Calculated properties

rhombohedral Ca2S (R-3m)
functional: r2SCAN+rVV10
S 3p electron count per atom (filled states): 5.4
centre of gravity of the occupied S 3p states with respect to the Fermi energy: -4.47 eV

CsAlH (R-3m)
functional: r2SCAN+rVV10
Cs 5p electron count per atom (filled states): 5.9
occupied Cs 5p band center relative to the valence band maximum: -10.34 eV
Al 3p electron count per atom (filled states): 2.3
occupied Al 3p band center relative to the valence band maximum: -2.14 eV
H 1s electron count per atom (filled states): 1.3
occupied H 1s band center relative to the valence band maximum: -4.61 eV

tetragonal BaMg2GeSi (I4mm)
functional: DFT-r2SCAN
Si 3p electron count per atom (filled states): 4.0
centre of gravity of the occupied Si 3p states with respect to the Fermi energy: -2.46 eV

monoclinic PtAu2Ga2Sn2 (C2/m)
functional: DFT-r2SCAN
Ga 4p electron count per atom (filled states): 2.1
centre of gravity of the occupied Ga 4p states with respect to the Fermi energy: -3.60 eV
Sn 5s electron count per atom (filled states): 1.6
centre of gravity of the occupied Sn 5s states with respect to the Fermi energy: -7.17 eV
Sn 5p electron count per atom (filled states): 2.4
centre of gravity of the occupied Sn 5p states with respect to the Fermi energy: -3.71 eV

rhombohedral SrCdAsI (R-3m)
functional: r2SCAN+rVV10
Cd 4d electron count per atom (filled states): 10
occupied Cd 4d band center relative to the valence band maximum: -8.50 eV
As 4s electron count per atom (filled states): 1.8
occupied As 4s band center relative to the valence band maximum: -10.23 eV
As 4p electron count per atom (filled states): 4.8
occupied As 4p band center relative to the valence band maximum: -1.90 eV

orthorhombic Mn3Ru (Immm)
functional: DFT-r2SCAN
Mn 3d electron count per atom (filled states): 5.6
centre of gravity of the occupied Mn 3d states with respect to the Fermi energy: -3.27 eV
Ru 4d electron count per atom (filled states): 7.6
centre of gravity of the occupied Ru 4d states with respect to the Fermi energy: -2.44 eV

aragonite-type europous carbonate
functional: DFT-r2SCAN
O 2p electron count per atom (filled states): 4.3
occupied O 2p band center relative to the valence band maximum: -7.16 eV

MgGa6Sn2 (C2/m)
functional: DFT-r2SCAN
Sn 5p electron count per atom (filled states): 2.5
centre of gravity of the occupied Sn 5p states with respect to the Fermi energy: -3.09 eV

triclinic C15H10Br2ClHgN3O (P-1)
functional: r2SCAN+rVV10
Cl 3p electron count per atom (filled states): 5.1
occupied Cl 3p band center relative to the valence band maximum: -3.54 eV

triclinic MnGeO (P1)
functional: DFT-r2SCAN
O 2p electron count per atom (filled states): 5.1
centre of gravity of the occupied O 2p states with respect to the Fermi energy: -5.61 eV

tetragonal CsAcW2O7 (P4/mmm)
functional: r2SCAN+U
Cs 5p electron count per atom (filled states): 6.0
occupied Cs 5p band center relative to the valence band maximum: -8.99 eV
Ac 6d electron count per atom (filled states): 1.0
occupied Ac 6d band center relative to the valence band maximum: -4.98 eV
Ac 5f electron count per atom (filled states): 0.4
occupied Ac 5f band center relative to the valence band maximum: -4.55 eV

Pt6Cu2In (P42/mnm)
functional: DFT-r2SCAN
Pt 5d electron count per atom (filled states): 9.0
centre of gravity of the occupied Pt 5d states with respect to the Fermi energy: -3.27 eV
Cu 3d electron count per atom (filled states): 9.7
centre of gravity of the occupied Cu 3d states with respect to the Fermi energy: -2.46 eV
In 5s electron count per atom (filled states): 1.1
centre of gravity of the occupied In 5s states with respect to the Fermi energy: -7.17 eV

trigonal TlCdPaBr6 (P-31c)
functional: r2SCAN+rVV10
Pa 5f electron count per atom (filled states): 1.9
occupied Pa 5f band center relative to the valence band maximum: -1.51 eV
Br 4p electron count per atom (filled states): 5.3
occupied Br 4p band center relative to the valence band maximum: -4.14 eV

tetragonal La2RhIr4Ge3 (P-4m2)
functional: DFT-r2SCAN
La 5d electron count per atom (filled states): 2.1
centre of gravity of the occupied La 5d states with respect to the Fermi energy: -2.92 eV
La 4f electron count per atom (filled states): 0.2
centre of gravity of the occupied La 4f states with respect to the Fermi energy: -2.14 eV
Rh 4d electron count per atom (filled states): 8.2
centre of gravity of the occupied Rh 4d states with respect to the Fermi energy: -2.92 eV

β-lithium ditellurite
functional: DFT-r2SCAN
Te 5s electron count per atom (filled states): 1.3
occupied Te 5s band center relative to the valence band maximum: -8.21 eV
Te 5p electron count per atom (filled states): 2.0
occupied Te 5p band center relative to the valence band maximum: -4.19 eV
O 2p electron count per atom (filled states): 5.1
occupied O 2p band center relative to the valence band maximum: -2.57 eV

DyMg3 (Fm-3m)
functional: DFT-r2SCAN
Dy 5d electron count per atom (filled states): 3.2
centre of gravity of the occupied Dy 5d states with respect to the Fermi energy: -1.43 eV

monoclinic Na3Co(AsO4)(CO3) (P21)
functional: r2SCAN+U
Co 3d electron count per atom (filled states): 7.2
occupied Co 3d band center relative to the valence band maximum: -2.29 eV
C 2p electron count per atom (filled states): 1.4
occupied C 2p band center relative to the valence band maximum: -6.30 eV
As 4s electron count per atom (filled states): 0.5
occupied As 4s band center relative to the valence band maximum: -8.90 eV

orthorhombic HfTa2Ga (Cmcm)
functional: DFT-r2SCAN
Hf 5d electron count per atom (filled states): 2.9
centre of gravity of the occupied Hf 5d states with respect to the Fermi energy: -1.71 eV
Ta 5d electron count per atom (filled states): 4.0
centre of gravity of the occupied Ta 5d states with respect to the Fermi energy: -1.95 eV
Ga 4s electron count per atom (filled states): 1.1
centre of gravity of the occupied Ga 4s states with respect to the Fermi energy: -6.82 eV

VCrCo2 (P4/mmm)
functional: DFT-r2SCAN
V 3d electron count per atom (filled states): 3.9
centre of gravity of the occupied V 3d states with respect to the Fermi energy: -2.38 eV
Cr 3d electron count per atom (filled states): 5.2
centre of gravity of the occupied Cr 3d states with respect to the Fermi energy: -2.05 eV
Co 3d electron count per atom (filled states): 7.7
centre of gravity of the occupied Co 3d states with respect to the Fermi energy: -2.62 eV

tetragonal Cs2AgF6 (I4/mmm)
functional: DFT-r2SCAN
Cs 5p electron count per atom (filled states): 6.0
occupied Cs 5p band center relative to the valence band maximum: -5.22 eV
Ag 4d electron count per atom (filled states): 8.6
occupied Ag 4d band center relative to the valence band maximum: -5.06 eV
F 2p electron count per atom (filled states): 5.6
occupied F 2p band center relative to the valence band maximum: -2.47 eV

hexagonal MnNi6Sn (P-6m2)
functional: DFT-r2SCAN
Mn 3d electron count per atom (filled states): 5.6
centre of gravity of the occupied Mn 3d states with respect to the Fermi energy: -2.76 eV
Ni 3d electron count per atom (filled states): 8.9
centre of gravity of the occupied Ni 3d states with respect to the Fermi energy: -2.06 eV
Sn 5s electron count per atom (filled states): 1.4
centre of gravity of the occupied Sn 5s states with respect to the Fermi energy: -8.92 eV

CaFe2O4-type strontium scandate
functional: DFT-r2SCAN
Sc 3d electron count per atom (filled states): 1.2
occupied Sc 3d band center relative to the valence band maximum: -2.16 eV
O 2p electron count per atom (filled states): 5.1
occupied O 2p band center relative to the valence band maximum: -1.65 eV

tetragonal Sr2Pt4Sn3Si (P-4m2)
functional: DFT-r2SCAN
Pt 5d electron count per atom (filled states): 9.1
centre of gravity of the occupied Pt 5d states with respect to the Fermi energy: -3.53 eV
Sn 5s electron count per atom (filled states): 1.5
centre of gravity of the occupied Sn 5s states with respect to the Fermi energy: -7.85 eV
Sn 5p electron count per atom (filled states): 2.9
centre of gravity of the occupied Sn 5p states with respect to the Fermi energy: -3.38 eV

orthorhombic La3Mn2Ga9 (Immm)
functional: DFT-r2SCAN
La 5d electron count per atom (filled states): 2.3
centre of gravity of the occupied La 5d states with respect to the Fermi energy: -2.62 eV
La 4f electron count per atom (filled states): 0.2
centre of gravity of the occupied La 4f states with respect to the Fermi energy: -1.78 eV
Mn 3d electron count per atom (filled states): 5.5
centre of gravity of the occupied Mn 3d states with respect to the Fermi energy: -3.23 eV

Ti2Rh6H (Fm-3m)
functional: DFT-r2SCAN
Ti 3d electron count per atom (filled states): 2.7
centre of gravity of the occupied Ti 3d states with respect to the Fermi energy: -2.38 eV
Rh 4d electron count per atom (filled states): 8.2
centre of gravity of the occupied Rh 4d states with respect to the Fermi energy: -2.89 eV
H 1s electron count per atom (filled states): 1.1
centre of gravity of the occupied H 1s states with respect to the Fermi energy: -8.06 eV

hexagonal LaZrNi8B2 (P6/mmm)
functional: DFT-r2SCAN
La 5d electron count per atom (filled states): 2.6
centre of gravity of the occupied La 5d states with respect to the Fermi energy: -2.83 eV
La 4f electron count per atom (filled states): 0.3
centre of gravity of the occupied La 4f states with respect to the Fermi energy: -1.82 eV
Zr 4d electron count per atom (filled states): 2.9
centre of gravity of the occupied Zr 4d states with respect to the Fermi energy: -3.11 eV

orthorhombic FeNbTe2 (Pmna)
functional: r2SCAN+rVV10
Te 5p electron count per atom (filled states): 4.3
centre of gravity of the occupied Te 5p states with respect to the Fermi energy: -3.54 eV

Er2WO6 (P2/c)
functional: DFT-r2SCAN
Er 5d electron count per atom (filled states): 1.1
occupied Er 5d band center relative to the valence band maximum: -2.74 eV
W 5d electron count per atom (filled states): 3.0
occupied W 5d band center relative to the valence band maximum: -4.16 eV
O 2p electron count per atom (filled states): 4.9
occupied O 2p band center relative to the valence band maximum: -2.06 eV

cubic ScPdZnAl (F-43m)
functional: DFT-r2SCAN
Sc 3d electron count per atom (filled states): 2.1
centre of gravity of the occupied Sc 3d states with respect to the Fermi energy: -2.15 eV
Pd 4d electron count per atom (filled states): 9.3
centre of gravity of the occupied Pd 4d states with respect to the Fermi energy: -3.60 eV
Zn 3d electron count per atom (filled states): 9.9
centre of gravity of the occupied Zn 3d states with respect to the Fermi energy: -7.71 eV

orthorhombic EuAg2SnS4 (I222)
functional: DFT-r2SCAN
Ag 4d electron count per atom (filled states): 9.8
occupied Ag 4d band center relative to the valence band maximum: -4.56 eV
Eu 5d electron count per atom (filled states): 1.2
Eu 4f electron count per atom (filled states): 7.0
occupied Eu 4f band center relative to the valence band maximum: -0.05 eV
Sn 5s electron count per atom (filled states): 1.2

La5Sn2N2 (P4/mmm)
functional: r2SCAN+rVV10
La 5d electron count per atom (filled states): 1.7
centre of gravity of the occupied La 5d states with respect to the Fermi energy: -2.15 eV
La 4f electron count per atom (filled states): 0.2
centre of gravity of the occupied La 4f states with respect to the Fermi energy: -1.98 eV
Sn 5s electron count per atom (filled states): 1.4
centre of gravity of the occupied Sn 5s states with respect to the Fermi energy: -6.90 eV

tetragonal Ti2ZnAl (P4/mmm)
functional: DFT-r2SCAN
Ti 3d electron count per atom (filled states): 3.1
centre of gravity of the occupied Ti 3d states with respect to the Fermi energy: -1.63 eV
Zn 3d electron count per atom (filled states): 9.9
centre of gravity of the occupied Zn 3d states with respect to the Fermi energy: -7.32 eV
Al 3p electron count per atom (filled states): 2.5
centre of gravity of the occupied Al 3p states with respect to the Fermi energy: -3.15 eV